Relaxed structures from a DFT study of a regular C-C bond near the interface of SiO2 on the polar faces of 4H-SiC (model 4)

They can include metastable forms and reference structures, such as a clean host or a free molecule. Learned potentials proposed many of the starting structures, and made any amorphous part.

A reaction's end (C92H10O62SSi118), relaxed in HSE06:
283
Lattice="11.0972 0 0 -0.4268 11.089 0 -0.2095 -0.4619 25.8273" pbc="T T T"
C 10.216 9.213 0.566
C 1.644 0.393 0.725
C 9.736 1.124 0.726
C 6.71 1.921 0.693
C 0.761 3.33 0.719
C 8.883 4.124 0.658
C 7.175 9.965 0.678
C 3.768 2.574 0.839
C 5.921 4.716 0.815
C 2.943 5.534 0.787
C -0.044 6.281 0.771
C 8.044 7.032 0.803
C 5.068 7.737 0.836
C 2.185 8.564 0.769
C 4.18 10.666 0.758
Si 6.316 0.153 1.263
Si 8.448 2.374 1.303
Si 10.593 4.57 1.349
Si 1.679 6.791 1.314
Si 9.768 7.52 1.32
Si 0.805 9.745 1.321
Si 8.918 10.458 1.262
Si 3.347 0.841 1.387
Si 0.348 1.608 1.352
Si 2.477 3.817 1.364
Si 7.624 5.305 1.385
Si 4.643 6.005 1.371
Si 6.768 8.241 1.388
Si 5.443 3.058 1.524
Si 3.84 8.971 1.527
C 6.346 0.128 3.197
C 0.359 1.597 3.238
C 8.466 2.348 3.213
C 10.598 4.556 3.239
C 1.659 6.79 3.224
C 9.761 7.523 3.222
C 0.791 9.723 3.22
C 8.907 10.459 3.183
C 3.35 0.845 3.272
C 2.486 3.811 3.259
C 7.62 5.292 3.269
C 4.652 6.016 3.268
C 6.771 8.257 3.269
C 5.473 3.059 3.355
C 3.806 8.984 3.357
Si 9.744 1.102 3.838
Si -0.057 6.289 3.846
Si 10.179 9.238 3.849
Si 7.198 9.985 3.847
Si 1.637 0.36 3.866
Si 6.775 1.831 3.885
Si 3.754 2.572 3.911
Si 0.778 3.323 3.868
Si 8.899 4.06 3.873
Si 5.92 4.796 3.913
Si 2.928 5.54 3.864
Si 8.057 7.024 3.873
Si 5.082 7.74 3.915
Si 2.071 8.497 3.885
Si 4.225 10.725 3.895
C 9.742 1.1 5.735
C 0.777 3.317 5.75
C 2.923 5.538 5.748
C -0.066 6.28 5.736
C 10.174 9.24 5.738
C 7.191 9.982 5.742
C 1.637 0.361 5.752
C 6.771 1.833 5.77
C 3.767 2.573 5.781
C 8.897 4.052 5.757
C 5.917 4.795 5.783
C 8.047 7.016 5.757
C 5.067 7.75 5.785
C 2.064 8.498 5.763
C 4.215 10.721 5.773
Si 8.045 0.606 6.395
Si 5.061 1.347 6.407
Si 2.057 2.091 6.388
Si 10.172 2.82 6.387
Si 7.196 3.559 6.403
Si 4.201 4.302 6.386
Si 1.211 5.043 6.367
Si 9.325 5.779 6.376
Si 6.34 6.518 6.403
Si 3.349 7.261 6.385
Si 0.354 8.004 6.376
Si 8.466 8.746 6.375
Si 5.49 9.483 6.4
Si 2.5 10.225 6.386
Si 10.597 10.964 6.374
C 1.21 5.04 8.248
C 11.024 -0.12 8.264
C 8.038 0.605 8.289
C 5.057 1.34 8.298
C 2.058 2.098 8.27
C 10.17 2.817 8.287
C 7.194 3.558 8.297
C 4.202 4.293 8.264
C 9.316 5.776 8.264
C 6.323 6.515 8.283
C 3.346 7.256 8.268
C 0.35 8.003 8.265
C 8.458 8.743 8.265
C 5.484 9.482 8.298
C 2.497 10.224 8.274
Si 1.641 0.376 8.878
Si 9.736 1.091 8.92
Si 6.762 1.836 8.926
Si 3.77 2.573 8.891
Si 0.777 3.33 8.9
Si 8.903 4.056 8.918
Si 5.902 4.785 8.901
Si 2.921 5.52 8.869
Si -0.07 6.265 8.869
Si 8.029 7.01 8.876
Si 5.047 7.754 8.907
Si 2.067 8.491 8.876
Si 10.165 9.246 8.874
Si 7.192 9.974 8.922
Si 4.199 10.706 8.932
C 1.642 0.386 10.746
C 2.922 5.501 10.734
C -0.068 6.262 10.74
C 8.019 7.007 10.742
C 2.065 8.483 10.748
C 10.166 9.249 10.746
C 9.722 1.087 10.82
C 6.755 1.836 10.819
C 3.769 2.562 10.764
C 0.772 3.337 10.792
C 8.904 4.062 10.817
C 5.891 4.776 10.783
C 5.04 7.753 10.798
C 7.191 9.975 10.821
C 4.194 10.697 10.841
Si 1.651 6.737 11.335
Si 9.745 7.506 11.302
Si 0.792 9.743 11.325
Si 3.341 0.866 11.437
Si 0.341 1.603 11.379
Si 5.448 3.049 11.432
Si 2.502 3.777 11.402
Si 7.594 5.282 11.398
Si 4.607 6.016 11.382
Si 6.759 8.246 11.41
Si 6.338 0.113 11.468
Si 8.456 2.346 11.458
Si 10.608 4.577 11.475
Si 3.741 8.962 11.459
Si 8.898 10.438 11.489
C 9.737 7.503 13.115
C 0.307 1.611 13.226
C 1.687 6.677 13.177
C 0.832 9.785 13.158
C 5.281 2.999 13.348
C 2.613 3.646 13.305
C 7.553 5.27 13.28
C 4.585 6.017 13.253
C 6.767 8.238 13.298
C 6.344 0.115 13.371
C 3.368 1.014 13.378
C 8.423 2.368 13.367
C 3.714 8.953 13.415
C 10.635 4.604 13.474
C 8.912 10.406 13.496
Si 1.592 0.402 13.841
C 3.752 2.566 13.767
Si 8.089 7.009 13.795
Si 9.72 1.114 13.932
Si 0.831 3.267 13.936
Si 5.799 4.765 13.876
Si 2.918 5.44 13.865
Si -0.013 6.473 13.905
Si 5.075 7.7 13.902
Si 1.886 8.413 13.888
Si 10.339 9.098 13.903
Si 4.19 10.717 13.946
Si 6.707 1.864 13.995
Si 8.851 4.113 13.997
Si 7.147 9.926 14.037
H 3.737 2.584 14.856
C 0.368 8.01 15.113
O 1.178 0.337 15.449
O 8.441 6.98 15.402
O 5.649 4.898 15.506
O 2.813 5.391 15.5
O 5.377 7.51 15.517
O 9.865 1.28 15.567
O 6.905 1.967 15.627
O 0.804 2.971 15.574
O 8.621 4.362 15.626
O 4.352 10.47 15.559
O 6.869 9.838 15.686
Si 0.269 1.527 16.133
H 0.366 8.069 16.195
Si 8.467 5.757 16.466
Si 5.614 6.212 16.473
Si 5.544 10.15 16.6
H 2.953 -0.13 16.881
S 3.13 1.18 17.017
Si 2.917 5.481 17.108
Si 6.791 1.858 17.234
O 7.048 6.032 17.26
O 9.787 5.773 17.39
O 4.306 6.291 17.432
O 6.304 0.351 17.516
O 1.457 6.065 17.526
H 4.33 1.016 17.554
O 0.281 1.45 17.72
O 5.629 2.884 17.681
O 4.912 9.208 17.785
O 3.275 4.127 17.928
O 8.078 1.997 18.224
Si -0.009 6.217 18.224
O -0.295 7.783 18.554
Si 4.55 3.495 18.718
Si 0.218 0.892 19.225
O 10.522 10.389 19.175
Si 4.631 9.615 19.347
O 4.041 -0.232 19.575
O 3.87 2.383 19.632
O 0.047 5.266 19.553
Si 0.012 8.958 19.622
O 5.458 4.412 19.71
Si 8.512 1.972 19.806
O 1.613 9.04 19.768
O 10.125 1.764 19.912
O 1.629 1.011 20.016
O 6.043 9.921 20.001
Si 3.241 1.029 20.198
O 2.244 6.492 20.234
O 4.044 8.364 20.197
O 7.935 3.385 20.392
Si 2.542 8.037 20.632
O 7.915 0.78 20.742
Si 1.083 5.476 20.761
Si 6.472 3.917 20.886
O 8.33 9.343 20.987
O -0.493 8.462 21.078
Si 7.092 10.351 21.108
O 1.809 4.178 21.404
O 5.815 2.633 21.606
O 8.576 6.782 21.737
O 3.609 1.131 21.791
Si 9.19 8.275 21.815
O 6.582 5.148 21.917
O 0.397 6.186 22.042
O 2.155 8.216 22.209
Si 4.571 2.201 22.521
O 6.545 10.066 22.609
Si 7.513 6.129 22.778
O 3.804 3.56 22.948
Si 2.443 4.385 22.9
Si 1.393 7.031 23.032
O 2.606 5.96 23.313
O 6.646 7.388 23.402
O 9.216 8.561 23.42
Si 6.246 8.952 23.749
O 5.203 1.581 23.888
O 8.264 5.2 23.916
O 4.641 9.037 23.973
O 0.977 1.426 24.128
O 7.657 2.572 24.064
O 10.125 3.268 24.109
O 1.484 3.91 24.083
O -0.005 10.057 24.092
O 2.973 -0.34 24.168
O 0.348 7.471 24.186
Si 10.393 8.68 24.534
Si 8.659 3.747 24.595
Si 1.476 0.008 24.699
Si 0.473 2.848 24.7
Si 6.273 2.296 24.871
Si 3.466 9.629 24.898
O 7.034 9.472 25.066
O 5.749 3.85 25.242
O 2.455 8.336 25.228
H 9.535 0.673 25.455
H 2.767 5.08 25.525
H -0.256 5.806 25.504
H 7.797 6.563 25.541
H 3.628 2.12 25.574
H 4.796 7.283 25.572

A reaction's end (C92H10O62SSi118), relaxed in HSE06:
283
Lattice="11.0972 0 0 -0.4268 11.089 0 -0.2095 -0.4619 25.8273" pbc="T T T"
C 10.216 9.207 0.564
C 1.645 0.386 0.725
C 9.737 1.118 0.728
C 6.708 1.914 0.696
C 0.762 3.324 0.72
C 8.884 4.115 0.662
C 7.173 9.96 0.682
C 3.768 2.569 0.842
C 5.919 4.71 0.815
C 2.943 5.528 0.789
C -0.042 6.275 0.772
C 8.045 7.026 0.805
C 5.067 7.732 0.837
C 2.183 8.558 0.771
C 4.178 10.66 0.757
Si 6.314 0.147 1.265
Si 8.448 2.366 1.306
Si 1.681 6.785 1.318
Si 9.77 7.514 1.32
Si 0.804 9.74 1.323
Si 8.918 10.452 1.262
Si 3.348 0.836 1.389
Si 0.35 1.603 1.353
Si 2.478 3.812 1.367
Si 10.595 4.564 1.351
Si 7.624 5.299 1.385
Si 4.643 6 1.372
Si 6.768 8.235 1.389
Si 5.443 3.052 1.528
Si 3.839 8.966 1.528
C 6.347 0.124 3.198
C 0.364 1.593 3.24
C 8.468 2.343 3.215
C 10.604 4.552 3.242
C 1.663 6.786 3.228
C 9.766 7.519 3.223
C 0.795 9.721 3.223
C 8.91 10.455 3.183
C 3.354 0.842 3.274
C 2.49 3.808 3.263
C 7.623 5.288 3.27
C 4.654 6.013 3.271
C 6.773 8.252 3.269
C 5.475 3.055 3.358
C 3.808 8.983 3.358
Si 9.749 1.098 3.838
Si -0.052 6.285 3.849
Si 10.183 9.234 3.849
Si 7.199 9.98 3.845
Si 1.642 0.358 3.871
Si 6.777 1.827 3.887
Si 3.758 2.569 3.916
Si 0.784 3.318 3.874
Si 8.904 4.056 3.873
Si 5.922 4.794 3.914
Si 2.931 5.537 3.869
Si 8.062 7.02 3.87
Si 5.083 7.739 3.916
Si 2.075 8.494 3.89
Si 4.228 10.723 3.899
C 9.752 1.098 5.733
C -0.057 6.276 5.74
C 10.182 9.239 5.738
C 7.194 9.979 5.739
C 1.647 0.361 5.759
C 6.776 1.831 5.772
C 3.774 2.572 5.788
C 0.788 3.313 5.758
C 8.906 4.05 5.756
C 5.922 4.796 5.785
C 2.929 5.534 5.755
C 8.055 7.016 5.752
C 5.069 7.752 5.786
C 2.071 8.495 5.769
C 4.22 10.721 5.779
Si 8.055 0.601 6.386
Si 5.065 1.347 6.417
Si 2.069 2.09 6.403
Si 10.182 2.818 6.39
Si 7.205 3.559 6.396
Si 4.207 4.299 6.395
Si 1.219 5.039 6.376
Si 9.333 5.779 6.375
Si 6.347 6.525 6.394
Si 3.355 7.254 6.395
Si 0.361 8.002 6.378
Si 8.472 8.747 6.368
Si 5.493 9.485 6.405
Si 2.506 10.223 6.394
Si 10.607 10.963 6.374
C -0.059 -0.119 8.262
C 8.055 0.598 8.271
C 5.066 1.343 8.313
C 2.078 2.098 8.294
C 10.184 2.815 8.292
C 7.206 3.56 8.285
C 4.213 4.292 8.277
C 1.219 5.035 8.261
C 9.326 5.778 8.262
C 6.334 6.532 8.266
C 3.352 7.245 8.283
C 0.358 8.003 8.266
C 8.465 8.75 8.255
C 5.484 9.487 8.307
C 2.505 10.22 8.285
Si 1.653 0.374 8.891
Si 9.748 1.087 8.914
Si 6.789 1.828 8.903
Si 3.789 2.577 8.931
Si 0.791 3.325 8.921
Si 8.912 4.056 8.911
Si 5.921 4.806 8.873
Si 2.926 5.506 8.896
Si -0.06 6.265 8.871
Si 8.039 7.021 8.863
Si 5.052 7.756 8.912
Si 2.076 8.485 8.885
Si 10.171 9.249 8.865
Si 7.197 9.977 8.919
Si 4.2 10.711 8.95
C 5.927 4.823 10.733
C -0.056 6.264 10.739
C 8.034 7.031 10.724
C 10.168 9.255 10.731
C 1.654 0.385 10.759
C 9.735 1.077 10.81
C 6.807 1.822 10.776
C 3.824 2.576 10.839
C 0.787 3.324 10.82
C 8.915 4.064 10.808
C 2.926 5.475 10.776
C 5.041 7.756 10.805
C 2.073 8.473 10.758
C 7.188 9.983 10.819
C 4.187 10.708 10.872
Si 9.756 7.517 11.289
Si 0.791 9.731 11.316
Si 0.34 1.584 11.392
Si 5.585 3.098 11.355
Si 7.625 5.316 11.376
Si 4.616 6.013 11.386
Si 1.661 6.726 11.357
Si 6.761 8.255 11.407
Si 6.337 0.129 11.47
Si 3.334 0.88 11.489
Si 8.492 2.339 11.456
Si 2.508 3.745 11.486
Si 10.611 4.583 11.467
Si 3.743 8.965 11.475
Si 8.895 10.435 11.486
C 9.751 7.516 13.097
C 0.788 9.715 13.136
C 0.288 1.565 13.238
C 5.774 3.178 13.19
C 1.697 6.649 13.202
H 4.73 2.965 13.277
C 7.629 5.362 13.251
C 4.586 5.998 13.259
C 6.757 8.254 13.296
C 6.31 0.156 13.38
C 8.516 2.36 13.374
C 10.591 4.632 13.436
C 3.705 8.957 13.438
C 3.211 0.919 13.452
C 2.455 3.598 13.455
C 8.884 10.389 13.491
Si 1.5 0.286 13.848
Si 5.94 4.877 13.844
Si 8.121 7.06 13.786
Si 0.665 3.266 13.94
Si 2.916 5.408 13.932
Si -0.021 6.473 13.899
Si 5.067 7.7 13.903
Si 1.87 8.392 13.903
Si 10.316 9.079 13.907
Si 9.731 1.07 13.964
Si 6.832 1.885 13.982
Si 8.855 4.145 13.979
Si 7.104 9.947 14.039
Si 4.138 10.73 13.976
C 3.19 2.346 14.17
H 4.197 2.619 14.362
C 0.344 8.001 15.12
O 8.457 7.027 15.397
O 1.123 0.21 15.451
O 5.73 4.945 15.472
O 5.376 7.529 15.513
O 9.856 1.131 15.608
O 6.903 1.996 15.622
O 0.491 2.991 15.559
O 8.62 4.399 15.603
O 2.847 5.452 15.565
O 4.227 10.588 15.611
O 6.766 9.898 15.679
S 2.949 2.274 16.017
Si 0.277 1.453 16.137
H 3.906 1.349 16.161
H 0.349 8.057 16.2
Si 8.493 5.791 16.451
Si 5.656 6.238 16.469
Si 5.457 10.227 16.611
Si 6.723 1.916 17.229
Si 2.938 5.575 17.174
O 7.087 6.069 17.262
O 9.827 5.787 17.353
O 6.157 0.441 17.517
O 1.479 6.202 17.541
O 4.373 6.316 17.454
O 5.608 3.013 17.63
O 0.403 1.405 17.721
O 4.917 9.218 17.776
O 3.211 4.281 18.109
O 8.012 1.996 18.228
Si -0.003 6.256 18.221
O -0.367 7.793 18.595
Si 4.516 3.522 18.708
Si 0.212 0.889 19.224
O 10.484 10.396 19.208
Si 4.584 9.636 19.32
O 3.836 2.278 19.43
O 3.922 -0.265 19.451
O 0.075 5.265 19.52
Si -0.027 8.965 19.652
O 10.114 1.796 19.848
Si 8.496 1.969 19.793
O 5.411 4.372 19.766
O 1.574 9.015 19.781
O 1.608 1.009 20.036
O 5.95 10.033 20.024
Si 3.222 1.003 20.155
O 2.27 6.482 20.241
O 4.027 8.382 20.187
O 7.925 3.378 20.396
Si 2.533 8.033 20.633
Si 1.098 5.465 20.74
O 7.963 0.764 20.752
Si 6.465 3.896 20.904
O 8.237 9.27 20.957
O 10.568 8.498 21.119
Si 7.062 10.353 21.107
O 1.806 4.162 21.394
O 5.821 2.596 21.608
O 3.638 1.122 21.73
O 8.579 6.756 21.761
Si 9.146 8.269 21.823
O 6.575 5.124 21.939
O 0.395 6.182 22.01
O 2.151 8.21 22.212
Si 4.571 2.178 22.515
O 6.541 10.07 22.619
Si 7.506 6.113 22.793
O 3.79 3.532 22.933
Si 2.436 4.371 22.891
Si 1.379 7.021 23.017
O 2.591 5.947 23.304
O 6.64 7.381 23.405
O 9.184 8.578 23.425
Si 6.242 8.947 23.752
O 5.192 1.565 23.89
O 8.257 5.188 23.933
O 4.636 9.027 23.973
O 0.98 1.419 24.128
O 7.649 2.562 24.068
O 10.119 3.251 24.112
O 1.478 3.901 24.077
O -0.01 10.052 24.091
O 2.971 -0.346 24.162
O 0.325 7.462 24.165
Si 10.379 8.676 24.525
Si 8.655 3.733 24.602
Si 1.474 -0.001 24.699
Si 0.472 2.839 24.701
Si 6.264 2.284 24.872
Si 3.461 9.621 24.896
O 7.026 9.467 25.07
O 5.738 3.838 25.243
O 2.443 8.333 25.227
H 9.536 0.669 25.457
H 2.765 5.074 25.526
H -0.252 5.801 25.506
H 7.798 6.559 25.543
H 3.626 2.116 25.577
H 4.795 7.279 25.573
